Calculated properties

Crystal, Case, Theory, Remark, Result
sinoite (Si2N2O), "silicon vacancy, charge -1, spin 1/2, about C1 symmetry, nucleus: O with 2 Si at 1.63 to 1.81 Å, 3.05 Å from the atom with the most spin", DD-PBE0 on HSE06 geometries, this charge is never the stable one, a_iso(¹⁷O) -6.46 MHz; electron–nuclear dipolar coupling constant T for ¹⁷O (A∥ = A_iso + 2T) -1.93 MHz; e²qQ/h for ¹⁷O -6.21 MHz; Voronoi spin population of the atom 0.011 electrons
"SiO2 (amorphous, OH surface density 4.1/nm²)", "etch step (*O)2SiF2 + PF3(g) → (*O)SiF3 + *OPF2 (PF3 breaking the Si-O back bond; once the site has reacted with 1 HF), at the Si that starts bonded to F at 1.57, F at 1.58, O at 1.60 and O at 1.61 Å, whose 1.61 Å bond breaks, 1.45 nm² cell", r2SCAN+rVV10, "one patch of a glass that a learned potential made; one site of one small amorphous model; the surface is metastable, as it has a lower form; charges from the smooth valence density", total Bader charge of the gas-derived atoms at the transition state -0.13 e; overall Bader (AIM) charge on the atoms of gas-phase origin with the products adsorbed on the surface -0.09 e
chlorine-passivated silicon (001) 2×1 surface at −3.0% strain parallel to the surface, "reaction SiCl2(g) + Cl* → SiCl3* (insertion in a surface bond) at a surface Si atom, 2.22 nm² cell", transition-state theory on ωB97M-V//r2SCAN+rVV10, not checked against measurements, log10 of the gas-surface reaction rate in s⁻¹ per free site at a reactant gas pressure of 1 Torr and 400 °C -2.0; log10 of the gas-surface reaction rate in s⁻¹ per free site at a reactant gas pressure of 1 Torr and 600 °C -1.2; log10 of the gas-surface reaction rate in s⁻¹ per free site at a reactant gas pressure of 1 Torr and 800 °C -0.7; log10 of the gas-surface reaction rate in s⁻¹ per free site at a reactant gas pressure of 1 Torr and 1000 °C -0.3; log10 of the rate constant in s⁻¹ from the adsorbed state at 400 °C 6.6; log10 of the rate constant in s⁻¹ from the adsorbed state at 600 °C 7.7
amorphous oxide with a metal composition of In:Ga:Zn = 2:1:1, "Ga atom (bonded to 5 O; 3.13 Å from the defect) at interstitial H (charge -1; as a hydroxyl; nearest metals Ga at 2.4 Å, Ga at 2.7 Å, In at 2.7 Å, Ga at 2.8 Å and Ga at 3.1 Å)", r²SCAN, "not checked against measurements; a learned potential made the glass; the structure isn't a minimum in HSE06; it may ionize in a larger cell; metals trap two of the electrons, and in HSE06 such forms are almost never as stable as charge +1; without the cell's charged background, about 0.2 eV higher per unit of positive charge; with the core hole its sign may differ", "Ga 1s binding energy shift in the initial-state approximation, relative to the Ga mean in the pristine film -0.11 eV; initial-state Ga 1s core-level binding energy shift relative to the same atom in the defect-free structure -0.34 eV"